| compound | case | method | remark | result |
|---|---|---|---|---|
| Al replacing Ga near the interface of an amorphous Al₂O₃ layer on amorphous InGaZnO₄ | at a depth of 0.3 Å in amorphous InGaZnO₄ from interface 2, 5-fold coordinated by O | DFT-HSE06 | one site in one model | total spin magnetic moment (q = +2) 0.00 Bohr magnetons; nearest-neighbor distance of the Al atom, to O, charge state +2 1.749 Å; atomic charge of Al in the intrinsic atomic orbital basis, charge state +2 1.35 e |
| an O vacancy with added NH near the interface of amorphous Al2O3 on β-Ga2O3(-201) | 1.1 Å into the β-Ga2O3 from interface 1 | DFT-HSE06 | one site in one model | total spin magnetic moment (q = 0) 0.00 Bohr magnetons |
| one O atom on free-standing graphene with a single C vacancy whose 3 rim atoms are replaced by N | landing-site geometry | rev-vdW-DF2 on r²SCAN+rVV10 geometries | - | magnetic moment from the integrated net spin density 0.99 Bohr magnetons |
| H_i in the interfacial region of SiO₂ on Ge(001) | host a-SiO₂, depth from interface 2: 5.6 Å, bonded neighbors: 1 O at q = +1, 1 Si at q = -1 | DFT-HSE06 | one site in one model | total spin magnetic moment (q = -1) 0.00 Bohr magnetons; nearest-neighbor distance of the H atom, to Si, charge state -1 1.464 Å; atomic charge of H in the intrinsic atomic orbital basis, charge state -1 -0.19 e |
| Ge on Si's site with added H near the interface of nitrided SiO2 on the polar faces of 4H-SiC | interface 1 of nitrided SiO₂ on Si-face 4H-SiC (0001), 3.2 Å into the 4H-SiC | DFT-HSE06 | one site in one model | total spin magnetic moment (q = 0) 1 Bohr magnetons; Hirshfeld spin population of the most spin-polarized atom, Ge, charge state 0 0.33 Bohr magnetons |
| O_i near the a-Hf₀.₅Zr₀.₅O₂/a-SiO₂ interface | z = 5.8 Å into a-Hf₀.₅Zr₀.₅O₂ (z = 0 at interface 2), nearest bonded atoms 2 O at q = +2, 1 Hf and 2 Zr at q = -2 | DFT-HSE06 | one site in one model; its depth differs with its charge | total spin magnetic moment (q = +2) 0.00 Bohr magnetons; length of the shortest bond formed by the O atom, with O, in the +2 charge state 1.386 Å; atomic charge of O in the intrinsic atomic orbital basis, charge state +2 -0.01 e |
| N vacancy close to the GaN(0001)/HfO₂ interface | GaN side of interface 1, the Ga-face (0001) of GaN facing HfO₂, 1.5 Å in, 4 Ga neighbours | DFT-HSE06 | one site in one model | total spin magnetic moment (q = -3) 0.00 Bohr magnetons; minimum gallium–gallium separation across the vacancy in the -3 charge state 2.63 Å |
| Ga replacing Si near the interface of an amorphous SiO₂ layer on amorphous InGaZnO₄ | at a depth of 0.1 Å in amorphous SiO₂ from interface 1, 4-fold coordinated by O | DFT-HSE06 | one site in one model | total spin magnetic moment (q = 0) 1 Bohr magnetons; nearest-neighbor distance of the Ga atom, to O, charge state 0 1.781 Å; atomic charge of Ga in the intrinsic atomic orbital basis, charge state 0 1.11 e; Hirshfeld spin population of the most spin-polarized atom, O, charge state 0 0.62 Bohr magnetons |
| V_O + N near the interface of a-HfO₂ on a-In₂O₃ | 2.0 Å into the a-HfO₂ from interface 1 | DFT-HSE06 | one site in one model; the defect moves or rebonds away from this site | total spin magnetic moment (q = +4) 1 Bohr magnetons; nearest-neighbor distance of the N atom, to O, charge state +4 1.326 Å; atomic charge of N in the intrinsic atomic orbital basis, charge state +4 0.11 e; Hirshfeld spin population of the most spin-polarized atom, N, charge state +4 0.54 Bohr magnetons |
| H at a regular Si–Si bond near the interface of SiO₂ on Si₀.₅Ge₀.₅(001) held at the Si lattice constant by strain | z = 1.6 Å into Si₀.₅Ge₀.₅, with z = 0 at interface 1 | DFT-HSE06 | one site in one model | total spin magnetic moment (q = +1) 0.00 Bohr magnetons; nearest-neighbor distance of the H atom, to Si, charge state +1 1.593 Å; atomic charge of H in the intrinsic atomic orbital basis, charge state +1 -0.18 e |
| tungsten on the hafnium site near the a-HfO₂/1L-WSe₂ interface | at a depth of 2.7 Å in amorphous HfO₂ from interface 1, 7-fold coordinated by O | HSE06+D3(BJ) | one site in one model | total spin magnetic moment (q = -2) 0.00 Bohr magnetons; nearest-neighbor distance of the W atom, to O, charge state -2 1.960 Å; atomic charge of W in the intrinsic atomic orbital basis, charge state -2 1.19 e |
| defect complex of W_Ga and H near the interface of amorphous HfO₂ on amorphous InGaZnO₄ | 6.1 Å into the a-InGaZnO₄ from interface 1 | DFT-HSE06 | one site in one model | total spin magnetic moment (q = +2) 0.00 Bohr magnetons |
| S on O's site near the interface of amorphous HfO2 on monolayer WS2 | 1.3 Å into the amorphous HfO2 from interface 1, at a site bonded to 3 Hf | HSE06+D3(BJ) | one site in one model | total spin magnetic moment (q = +2) 0.00 Bohr magnetons; nearest-neighbor distance of the S atom, to O, charge state +2 1.696 Å; atomic charge of S in the intrinsic atomic orbital basis, charge state +2 0.05 e |
| Ga substituting for Si near the Si₃N₄/Al₀.₂₅Ga₀.₇₅N interfaces on both polar faces | 2.8 Å into the amorphous Si3N4 from interface 2, the N face, (000-1), of Al0.25Ga0.75N against Si3N4, at a site bonded to 4 N | DFT-HSE06 | one site in one model | total spin magnetic moment (q = -3) 0.00 Bohr magnetons; nearest-neighbor distance of the Ga atom, to N, charge state -3 1.905 Å; atomic charge of Ga in the intrinsic atomic orbital basis, charge state -3 0.76 e |
| V_O + 2H defect close to the Al₂O₃/In₀.₅Ga₀.₅As(110) interface | at a depth of 0.3 Å in a-Al₂O₃ from interface 1, its boundary with the upper In₀.₅Ga₀.₅As(110) surface | DFT-HSE06 | one site in one model | total spin magnetic moment (q = 0) 0.00 Bohr magnetons |
| sulfur on the oxygen site near the a-HfO₂/1L-MoS₂ interface | at a depth of 5.5 Å in amorphous HfO₂ from interface 2, 3-fold coordinated by Hf | HSE06+D3(BJ) | one site in one model | total spin magnetic moment (q = +3) 1 Bohr magnetons; nearest-neighbor distance of the S atom, to O, charge state +3 1.601 Å; atomic charge of S in the intrinsic atomic orbital basis, charge state +3 0.55 e; Hirshfeld spin population of the most spin-polarized atom, S, charge state +3 0.59 Bohr magnetons |